{"formula": "initially clean Cu(100) after adsorption of 1.0 I atoms per nm²", "case": "surface unit cell of 1.01 nm²", "xc": "rev-vdW-DF2//r2SCAN+rVV10", "remark": "r2SCAN+rVV10 missed its lab check on level shifts", "Φ [eV]": 4.68, "work-function difference, modified minus unmodified surface [eV]": -0.08}
{"formula": "cubic Al2Au", "sg": "Fm-3m", "case": "randomly distributed Au vacancies, c = 5.8/100 per lattice site, or 17% relative to Au sites only", "xc": "r2SCAN on PBEsol geometries", "remark": "many defects may have changed form on relaxing", "electronic density of states at the Fermi energy, N(E_F) [states/(eV atom)]": 0.29}
{"formula": "cubic CTa", "sg": "Fm-3m", "case": "(100) slab, bulk cleaved between layers separated by 2.23 Å, 15.6 Å slab with Ta and C in each outermost layer, after relaxation in the 1×1 cell, C lying 2.24 Å inward of the outermost atom", "xc": "r2SCAN", "outward displacement from the ideal bulk position [Å]": 0.03, "lateral displacement relative to the bulk-terminated position [Å]": 0.00, "Bader charge [e]": -1.95, "minimum C-Ta distance [Å]": 2.05}
{"formula": "N_O in low-density a-InGaZnO4 (5.53 g/cm³)", "case": "O site with Ga–O = 1.90 Å, Zn–O = 2.02, 2.12 Å and In–O = 2.11 Å before defect formation", "xc": "HSE06", "remark": "a learned potential made the glass; not checked against measurements, and a related check on crystals missed; one site in one model", "energy change on filling the oxygen vacancy from ½N2 (charge 0 before and -1 after, Fermi level at the conduction band edge, negative if favourable) [eV]": 0.31, "energy change on filling the oxygen vacancy from ½N2 (charge +2 before and -1 after, Fermi level at the conduction band edge, negative if favourable) [eV]": 0.42}
{"formula": "COCl2⁺ → ClCO⁺ + Cl (gas phase)", "xc": "ωB97M-V//ωB97X-D3(BJ)", "remark": "not checked against measurements", "dissociation energy at 0 K [eV]": 0.20}
{"formula": "clean p(2×2)-reconstructed Si(100) surface with asymmetric dimers", "case": "band of the skeletal bend at N bonded to two C and Si (mixed with the motion of the slab's own bonds; skeletal bend at Si bonded to N and three Si; the lower in wavenumber of 2 such; one mode per cell) at the reacting site after the step Hf(NEtMe)4 → Hf(NEtMe)3* + NEtMe*, 1.2 nm² supercell", "xc": "PBEsol", "remark": "not checked against measurements; the product may have lower forms; less sure, as it couples to atoms that were held; rough, from few k-points", "absolute IR intensity A per cell (E ∥ surface, both directions summed) [km/mol]": 1.7}
{"formula": "wurtzite Al0.67Sc0.33N with 4.17% Ca on the cation sublattice and 4.17% O on the anion sublattice", "case": "zero external stress, random alloy modelled by one Al30Sc16Ca2N46O2 SQS", "xc": "LDA", "remark": "the same calculation in r2SCAN+rVV10 missed its lab check", "thickness-extensional coupling factor squared, k_t² [%]": 32.1}
{"formula": "amorphous phase of In-Ga-Zn-O with 10:1:1 cation stoichiometry", "case": "O atom (bonded to 3 In; 3.37 Å from the defect) at an O vacancy (charge 0; the missing O was bonded to 4 In; nearest metals In at 1.7 Å, In at 2.3 Å, In at 2.6 Å, In at 2.7 Å and Ga at 3.4 Å)", "xc": "r2SCAN", "remark": "such values missed their lab check; a learned potential made the glass; it may ionize in a larger cell", "¹⁷O C_Q [MHz]": 4.79, "asymmetry parameter of the nuclear quadrupole interaction": 0.64}
{"formula": "amorphous SiO2 surface bearing 4.1 OH groups per nm²", "case": "MoCl5 adsorbed on a full inhibitor layer of acetic acid (bound by AcOH + OH* → C2H3O2* + H2O; 3.4 per nm²), less one molecule per cell,, lateral cell area 1.45 nm², under 10 Pa of gas", "xc": "transition-state theory on rev-vdW-DF2//r2SCAN+rVV10", "remark": "not checked against measurements; one patch of a glass that a learned potential made; the slab has a lower form; with estimated vibrations", "log10 of the fractional coverage of physisorbed or chemisorbed intact molecules in equilibrium with the gas at 400 °C, not counting reactions": -6.7}
{"formula": "wurtzite ZnO alloyed with Ca at 41.7% of the cation sites", "case": "zero external stress, random alloy modelled by one Zn28Ca20O48 SQS", "xc": "PBEsol", "remark": "the same calculation in r2SCAN+rVV10 missed its lab check", "high-frequency dielectric constant perpendicular to the c axis": 4.11, "out-of-plane optical dielectric constant (parallel to c)": 4.11}
{"formula": "the aqueous oxidation of the Ge-Si bond of Ge(OSiH3)(SiH3)2-SiH3 (a cluster model of SiGe under its native oxide) by peracetic acid", "case": "3 further explicit waters, etchant at 1 mol/L, multistep oxidation", "xc": "ωB97M-V/SMD//B3LYP-D4", "remark": "this method missed its lab check", "Gibbs free energy of the reactant complex relative to the separated reactants at 25 °C [kJ/mol]": 19.0, "Gibbs free energy of the first transition state (Si-O bond formation and H transfer) relative to the separated reactants at 25 °C [kJ/mol]": 81.6, "Gibbs free energy of the intermediate (bond intact) relative to the separated reactants at 25 °C [kJ/mol]": 71.6, "Gibbs energy of the second transition state relative to the separated reactants (Ge-O forms, Ge-Si breaks, O-O breaks and H transfer, 25 °C) [kJ/mol]": 84.4, "ΔG(separated reactants → product complex) at 25 °C [kJ/mol]": -433.6}
{"formula": "aqueous Ge(OSiH3)3-SiH3 + HO2⁻ reaction (oxidation at the Ge–Si bond, cluster model of SiGe under native oxide)", "case": "stepwise oxidation mechanism, 3 additional explicit waters, etchant concentration 1 mol/L", "xc": "PBE0-D3(BJ)/SMD//B3LYP-D4", "remark": "this method missed its lab check", "ΔG(separated reactants → product complex) at 25 °C [kJ/mol]": -450.0}
{"formula": "clean (110) facet of Mo", "case": "reaction MoOCl4 → MoOCl3* + Cl* at a full inhibitor layer of aniline (bound by aniline → C6H6N* + ½ H2; 2.6 per nm²), less one molecule per cell,, lateral cell area 1.54 nm², under 10 Pa of gas", "xc": "transition-state theory on rev-vdW-DF2//r2SCAN+rVV10", "remark": "not checked against measurements; with estimated vibrations", "log10 of the rate constant from the adsorbed state in s⁻¹ at 400 °C": 11.1}
{"formula": "gas-phase dissociation Si(vinyl)Cl3⁺ → Si(vinyl)Cl2⁺ + Cl", "xc": "ωB97M-V//ωB97X-D3(BJ)", "remark": "not checked against measurements", "dissociation energy at 0 K [eV]": 1.70}
{"formula": "p-OSG (SiCOH) with 2 CH3 per 3 Si (cell composition Si27C18O45H54)", "case": "one Ne atom, at the bottleneck of one simulation cell, centered 2.89 Å from the nearest atom of the unperturbed glass, shortest guest–host contact Ne···O 2.94 Å", "xc": "transition-state theory on r2SCAN+rVV10", "remark": "not checked against measurements; the glass is a bond-switching model; may be far too high, as there is hardly a barrier; a lower path may be missing; uncertain by an order of magnitude or more; a real film may be far more permeable", "decimal logarithm of the permeability P (mol m⁻¹ s⁻¹ Pa⁻¹) of that simulation cell in the dilute-gas limit at 25 °C": -11.1, "decimal logarithm of the permeability P (mol m⁻¹ s⁻¹ Pa⁻¹) of that simulation cell in the dilute-gas limit at 200 °C": -11.5, "decimal logarithm of the permeability P (mol m⁻¹ s⁻¹ Pa⁻¹) of that simulation cell in the dilute-gas limit at 400 °C": -11.7}
{"formula": "an extra F atom in amorphous Mo2C", "case": "in one cell, at the highest saddle of the easiest endless path, with nearby atoms Mo 2.09, Mo 2.16, Mo 2.20, Mo 2.44, Mo 2.55 Å away, without zero-point energy", "xc": "r2SCAN", "remark": "not checked against measurements; for H in metallic glasses such barriers are mostly above the measured ones; a learned potential made the glass", "activation energy Q_p for permeation from gaseous F2 on a per-atom basis [eV]": 0.10, "activation energy for diffusion [eV]": 2.24}
{"formula": "gaseous SeI", "case": "name: selenium monoiodide", "xc": "ωB97M-V//ωB97X-D3(BJ)", "selenium 4p content of the orbital vacated by vertical electron removal [%]": 75, "iodine 5p content of the orbital vacated by vertical electron removal [%]": 25, "root-mean-square radius of the orbital emptied on vertical ionisation [Å]": 1.8}
{"formula": "clean (110) facet of W", "case": "reaction MoO2Cl2 → MoOCl2* + O* at a full inhibitor layer of butylphosphonic acid (bound by BuPO3H2 → PC4H10O3* + ½ H2; 5.4 per nm²), lateral cell area 1.48 nm², under 10 Pa of gas", "xc": "transition-state theory on rev-vdW-DF2//r2SCAN+rVV10", "remark": "not checked against measurements; a higher saddle may lie on the way; from a constrained structure, not a true saddle; its electronic state is in doubt; other bonds change too; the inhibitors move aside, over an unknown barrier; the top may be a constrained point on the way into the layer; with estimated vibrations", "log10(k_rev/s⁻¹) at 400 °C": -0.9}
{"formula": "RhCl(PF3)* → RhCl* + PF3* on Rh(111) precovered with 6.0 N atoms/nm²", "case": "1.01 nm² surface supercell", "xc": "harmonic transition-state theory on rev-vdW-DF2", "remark": "this method missed its lab check on clean surfaces' barriers; the layer has a lower arrangement that the search missed", "log10 of the forward rate constant in s⁻¹ at 200 °C": 0.4, "log10 of the forward rate constant in s⁻¹ at 300 °C": 2.5, "log10 of the forward rate constant in s⁻¹ at 400 °C": 4.0}
{"formula": "isolated slab with 2 metal-atom layers built from bulk P42/nmc HfO2 in the (101) orientation", "case": "reference cell for hkl: 3.6 × 3.6 × 5.2 Å, adsorbate loading per face: 4 H2O per 45 Å²", "xc": "r2SCAN+rVV10", "remark": "not checked against measurements; it may have no barrier to the lower form; only metastable", "mean d(M–OH) for surface OH bonded to 3 cations [Å]": 2.36, "mean QTAIM charge of surface OH with 3 nearest-neighbour cations [e]": -0.71, "average bond length d_avg between surface H2O and its 1 coordinating cation [Å]": 2.47, "average Bader charge of surface H2O bonded to 1 cation [e]": -0.02}
{"formula": "reaction [Zr(OH)4(H2O)2](aq) ⇌ [Zr(OH)5(H2O)]⁻(aq) + H⁺(aq)", "xc": "PBE0-D3(BJ)/SMD//B3LYP-D4 with 12 explicit outer waters", "remark": "the same calculation in ωB97M-V/SMD missed its lab check; the method's mean absolute error on like measurements is 2.2 log units", "acid dissociation exponent at 25 °C": 6.7}
{"formula": "hexagonal GaN", "case": "H_i–As_N center, charge state -1", "xc": "r2SCAN", "remark": "such values missed their lab check", "initial-state N 1s core-level shift ΔE_B with respect to the perfect crystal for the atom at 2.0 Å from the defect centre [eV]": -0.71, "initial-state chemical shift of the N 1s binding energy with respect to the defect-free host, averaged over 2 atoms located 2.1 Å from the center of the defect [eV]": -0.89, "initial-state ΔE_B(N 1s), defective minus perfect crystal, for a single atom 3.7 Å from the defect centre (lower signed value of 2 site types there) [eV]": -0.62, "initial-state N 1s core-level binding energy shift relative to the pristine crystal, averaged over 2 atoms at 3.7 Å from the defect center (higher value of 2 inequivalent site types at that distance) [eV]": -0.47}
{"formula": "gas-phase dissociation tBuCl⁻ (in loosely held pieces) → CH3CClCH3 + CH3⁻", "case": "parent molecule: tert-butyl chloride", "xc": "ωB97M-V//ωB97X-D3(BJ)", "remark": "not checked against measurements", "dissociation energy at 0 K [eV]": 3.93}
{"formula": "hydrogen-covered Si(001)-(2×1) surface, apart from the reaction site, with one antimony atom directly underneath that site", "case": "reaction Cl* + H* → HCl(g) (recombinative desorption) at neighbouring atoms of two dimers in one row (Si-Cl and Si-H), surface cell area 2.36 nm²", "xc": "HSE06-D3(BJ)//r2SCAN+rVV10", "remark": "r2SCAN+rVV10 missed its lab check on barriers; its electronic state is in doubt", "overall barrier height, largest energy difference between any state and a later, higher one, counting desorption [eV]": 1.94}
{"formula": "Ta(CH3O) adsorbed on Si-terminated TaSi2(10-12)", "xc": "rev-vdW-DF2", "nearest-neighbour Ta_ads–Si_surf distance [Å]": 2.56, "shortest bond from adsorbate Ta to surface Ta [Å]": 3.19, "internal C-H bond length of the adsorbate [Å]": 1.10, "internal Ta-O bond length of the adsorbate [Å]": 1.87, "internal C-O bond length of the adsorbate [Å]": 1.41}
{"formula": "wurtzite GaN alloyed with Gd at 16.7% of the cation sites", "case": "zero external stress, random alloy modelled by one Ga40Gd8N48 SQS", "xc": "r2SCAN+rVV10", "effective coordination number of Ga": 4.0, "average bond length of Ga [Å]": 1.960, "effective coordination number of Gd": 4.0, "average bond length of Gd [Å]": 2.244, "effective coordination number of N": 3.7, "average bond length of N [Å]": 1.978}
{"formula": "a-Si3N4 with 4.3 NH2/nm² and 4.3 NH/nm²", "case": "triethylaluminium adsorbed, 1.16 nm² surface unit cell", "xc": "r2SCAN+rVV10", "remark": "one patch of a glass that a learned potential made; the slab has a lower form", "change in the surface-normal dipole moment per cell on adsorption, positive if its positive end is on the vacuum side [e Å]": -0.69, "ΔZPE for adsorption [eV]": 0.08, "ΔS_ads^harm at 250 °C, 1 bar [J/(mol K)]": -219}
{"formula": "(MeCp)Ir(COD)-based thermal ALD of Ir on the Ir(111) substrate with N2O as the counter-reactant", "case": "doses: 10 Pa for 2 s then 100 Pa for 10 s, with 5 s purges, cod: 1,5-cyclooctadiene", "xc": "a mean-field microkinetic model on optB88-vdW//rev-vdW-DF2 (worse than guessing on published processes)", "remark": "this model missed its lab check; the model has no sink for the precursor's carbon, so any that stays limits growth; no sign that the precursor is stable; near this end, the outcome rests on a by-product's vapour pressure, which is very unsure; near this end, etching may be this functional's error", "atomic layer deposition window, upper temperature (scanned 50–400 °C) [°C]": 375}
{"formula": "the gas-phase dissociation AlH⁻ → Al + H⁻", "xc": "ωB97M-V//ωB97X-D3(BJ)", "remark": "not checked against measurements; more diffuse functions might bind the anion more", "dissociation energy at 0 K [eV]": 2.41}
{"formula": "an isolated pair of neutral Be and C atoms", "case": "lowest electronic state found, relative to the separate atoms", "xc": "scalar-relativistic LDA", "remark": "not checked against measurements", "interaction potential at an internuclear distance of 1.2 Å [eV]": 0.252, "interaction potential at an internuclear distance of 1.3 Å [eV]": -1.179, "interaction potential at an internuclear distance of 1.4 Å [eV]": -2.335}
{"formula": "WSi2", "sg": "I4/mmm", "case": "free-standing 0.95 nm diameter [110] nanowire, 24 atoms per repeat, as W8Si16, 300 K, current along the wire", "xc": "r2SCAN", "remark": "not checked against measurements; partly reconstructed from the ideal cut", "ballistic conductance at E − E_F = -0.2 eV [G₀]": 2.87, "ballistic conductance at E − E_F = -0.1 eV [G₀]": 2.65, "ballistic conductance at E − E_F = +0.1 eV [G₀]": 2.69, "ballistic conductance at E − E_F = +0.2 eV [G₀]": 1.94}
{"formula": "Y-substituted rutile TiO2 (8-f.u. supercell, 2 Y_Ti, 1 oxygen vacancy)", "case": "(110) film, -2% biaxial misfit strain, most stable of the configurations tested, P1 phase, ideal rutile frame with a ≤ b", "xc": "PBEsol on r2SCAN+rVV10 geometries", "remark": "not checked against measurements; for one orientation of the dopants", "average BEC of O along a [e]": -2.56, "average O Born charge Z* parallel to b [e]": -2.56, "average c-axis Born charge of oxygen [e]": -2.96}